Calculated properties

Task: estimate the PBEsol result for CoRu4Mo in R3 (+0.8% biaxial strain in the (0001) plane).
Answer: DOS near EF (about ±0.2 eV) 1.185 states/eV per atom, E_strain 3.119 meV per atom and average in-plane normal stress (+ tensile, − compressive) 4.668 GPa